* Cu(111) (clean surface), ordered monolayer of the thiol C8H18S (R-SH → RS* + ½ H2, R = octyl), areal density 4.55 nm⁻², 1-molecule supercell: r2SCAN+rVV10 on rev-vdW-DF2 geometries (remark: not checked against measurements; without the metal adatoms that real thiolates bind) reaction energy per molecule relative to the uncoated surface and gas-phase molecules (negative = favorable) -1.91 eV
* bare monoclinic HfO2(-111), ordered monolayer of the thiol C11H22S (R-SH → RS* + H*, R = undec-10-enyl, H* on a surface anion), 4.58 molecules per nm², 2 per cell: r2SCAN+rVV10 on rev-vdW-DF2 geometries (remark: not checked against measurements; protons moved, so the layer isn't quite the equation's product) reaction energy per molecule relative to the uncoated surface and gas-phase molecules (negative = favorable) -2.11 eV